Calculated properties

Compound, Symmetry, System, Functional, Remark, Result
gaseous Ir(Me-amd)2⁺, -, "cation of: bis(N,N'-dimethylacetamidinato)iridium", ωB97M-V//ωB97X-D3(BJ), a ground state's spin is unsure, spin degeneracy of the electronic ground state 1
the aqueous cleavage of the Ge-O bond of GeH(GeH3)2-OH (a cluster model of germanium) by HF with H3O⁺, -, "3 further explicit waters, etchant at 1 mol/L, its parts already together, associative path", LC-ωPBE-D3(BJ)/SMD//B3LYP-D4, this method missed its lab check, "complexation free energy at 25 °C (reactant complex minus separated reactants) 7.2 kJ/mol; ΔG of the adduct intermediate with respect to the separate reactants at 25 °C 9.9 kJ/mol; product-complex free energy at 25 °C, referenced to the free reactants -2.0 kJ/mol"
tmeda adsorbed on Al/Ni-terminated NiAl(110), -, tmeda: tetramethylethylenediamine, rev-vdW-DF2, this method missed its lab check on binding energies, "ΔG of adsorption at 200 °C and a pressure of 10 Pa, harmonic adsorbate model 0.06 eV; ΔG of adsorption at 300 °C and a pressure of 10 Pa, harmonic adsorbate model 0.36 eV; ΔG of adsorption at 400 °C and a pressure of 10 Pa, harmonic adsorbate model 0.65 eV"
P substituting for Al at the Σ5 (310)[001] symmetric tilt grain boundary in CsCl-type IrAl, -, "substituting on the most open Al site, one solute atom per 0.85 nm²", r2SCAN, not checked against measurements, "solute segregation energy, referenced to a substitutional site in bulk IrAl (negative values favour segregation) -1.34 eV"
amorphous SiO2 surface bearing 4.1 OH groups per nm², -, "reaction [C4H7O2]* + Ru(tmm)(CO)3 → [C4H7O2]Ru(tmm)(CO)2* + CO (Ru(tmm)(CO)3 = tricarbonyl(trimethylenemethane)ruthenium) at a full inhibitor layer of butanoic acid (bound by nPrCOOH + OH* → C4H7O2* + H2O; 3.4 per nm²), less one molecule per cell,, supercell area of 1.45 nm²", optB88-vdW//r2SCAN+rVV10, not checked against measurements; one patch of a glass that a learned potential made; the separated products may be too high; the slab has a lower form, "ΔE, separated reactants → separated products 0.74 eV"
Si, -, N_i center, r2SCAN, the spin is unsure; a lower state may be missing, "unpaired-spin count for q = +1 0.0; unpaired-spin count for q = 0 1; unpaired-spin count for q = -1 0.0; N site-projected magnetic moment inside the PAW augmentation sphere, defect charge 0 0.02 Bohr magnetons"
W_Ga with added H near the a-Al2O3/a-InGa3Zn2O8 interface, -, 0.6 angstroms inside the InGa3Zn2O8 (amorphous) from interface 1, r2SCAN, one site in one model; includes a wider rearrangement of the stack; the passivant doesn't stay bonded at the defect; an unsure charge correction; not checked against measurements, "E_b(H) referenced to H interstitial 5.5 Å inside a-InGa3Zn2O8, bound > 0, E_F = E_V of a-InGa3Zn2O8 1.49 eV; E_b(H) referenced to H interstitial 5.5 Å inside a-InGa3Zn2O8, bound > 0, E_F = E_C of a-InGa3Zn2O8 1.49 eV"
amorphous ternary oxide containing indium and gallium in a mole ratio of 1 to 2, -, "In atom (neighbours O at 2.11, 2.14 and 2.37 Å; nearest metal In at 3.15 Å; 2.69 Å from the defect) with the most spin in its sphere at an O vacancy holding one H (charge 0; as H on metal; the missing O was bonded to 2 In and 1 Ga; nearest metals Ga at 1.6 Å, In at 2.2 Å, In at 2.7 Å, Ga at 3.1 Å and Ga at 3.4 Å)", LAK on r2SCAN geometries, a learned potential made the glass; this form is never the stable one in HSE06, s contribution to the local spin moment in the PAW sphere 0.281 electrons; spin-up minus spin-down p occupancy of the atom's PAW sphere 0.055 electrons; d spin density integrated over the atom's PAW sphere -0.010 electrons
dissociative ionization of gaseous SiH2(OSiH3) to SiH2⁺ + SiH3O + 2e⁻ by electron impact, -, -, B2GP-PLYP-D3(BJ)//ωB97X-D3(BJ), not checked against measurements, 0 K thermochemical threshold energy 13.52 eV
BN, F-43m, "As on B's site, charge +2", HSE06 (partly with r2SCAN force constants) + T-matrix, "not checked against measurements; the defect's scattering is probably a little low; a weak resonance can come from the cell's size; from a small supercell, whose images affect the defect strongly", frequency of resonant phonon scattering 8.0 THz
m-ZrO2(-111) hydroxylated with 4.5 bridging OH nm⁻², -, "reaction O-H* + Ru(tmm)(CO)3 → O-Ru(CO)3(tmm·H)* (Ru(tmm)(CO)3 = tricarbonyl(trimethylenemethane)ruthenium), 10 Pa gas pressure, 1.33 nm² cell", transition-state theory on ωB97M-V//r2SCAN+rVV10, "r2SCAN+rVV10 missed its lab check on sticking probabilities; a lower path may exist; the product can fall back, so it assumes a further step that takes 1 s; with estimated vibrations", "log10 of the net rate per site in s⁻¹ at 150 °C, ignoring competing reactions -7.9; log10 of the net rate per site in s⁻¹ at 250 °C, ignoring competing reactions -9.0; log10 of the net rate per site in s⁻¹ at 350 °C, ignoring competing reactions -9.7; log10 of the net rate per site in s⁻¹ at 450 °C, ignoring competing reactions -10.2"
phosphosilicate glass (PSG) with P:Si = 1:8 (Si32P4O74 model), -, "one NH3 molecule, most favorable site in one cell, center to nearest glass atom 2.05 Å before insertion, shortest contact after insertion 1.99 Å for N–Si, no thermal motion", r2SCAN+rVV10, the glass is a bond-switching model, 7th highest harmonic frequency of the guest (host atoms fixed) 890 cm⁻¹; 8th highest harmonic frequency of the guest (host atoms fixed) 780 cm⁻¹; 9th highest harmonic frequency of the guest (host atoms fixed) 420 cm⁻¹; 10th highest harmonic frequency of the guest (host atoms fixed) 330 cm⁻¹; 11th highest harmonic frequency of the guest (host atoms fixed) 220 cm⁻¹; 12th highest harmonic frequency of the guest (host atoms fixed) 190 cm⁻¹
gas-phase ion-pair formation e⁻ + Si(nBu)Cl2 → SiCl2⁻ + nBu⁺ (rearranged) + e⁻, -, -, ωB97M-V//ωB97X-D3(BJ), not checked against measurements, 0 K thermochemical threshold energy 7.67 eV
an adatom of Au on free-standing monolayer GeS (puckered), -, -, r2SCAN+rVV10+SOC, such values missed their lab check, ε(+1/0) − E_v 0.76 eV; E_c − ε(+1/0) 1.20 eV; ε(+1/0) vs. vacuum -4.58 eV; ε(0/-1) − E_v 1.34 eV; E_c − ε(0/-1) 0.61 eV; ε(0/-1) vs. vacuum -3.99 eV
single Mo atom on freestanding monolayer 1H-TaS2 with a V_Ta defect, -, in its adsorbed configuration, rev-vdW-DF2, the same calculation in r2SCAN+rVV10 missed its lab check, magnitude of z relative to the sheet midplane 0.00 Å
amorphous In-Ga oxide (In:Ga = 1:1), -, "O atom (neighbours Ga at 1.84 Å (which has 4 O), Ga at 1.84 Å (4 O), In at 2.08 Å (5 O)), defect-free, quenched sample 4, 1 eV broadening, energy scale calibrated to ZnO's measured peak", LAK with a full core hole on r2SCAN geometries, not checked against measurements; a learned potential made the glass, maximum cross-section σ_max of the 1st of 2 O K-edge absorption peaks 1.23 Mb; oxygen K-edge photoabsorption cross section at peak 2 of 2 0.76 Mb